{"compound": "hydroxylated anatase TiO2(001), with 4.7 terminal OH per nm²", "system": "surface Ti atom (bonded to 5 O, and to O of the adsorbate; 1.7 Å below the adsorbate-free surface's top heavy atom) beside intact adsorbed MoO2Cl2, coverage 0.78 per nm²", "method": "HSE06 ΔSCF on r2SCAN+rVV10 geometries", "remark": "its lab check passed, but had no case like this; the real surface's full reconstruction is left out; its calibration, in a metal, may not carry over; less sure for a transition metal in a compound", "core-level Ti 2p3/2 binding energy (from the vacuum level of the adsorbate-free surface, calibrated to one measured line) [eV]": 464.00}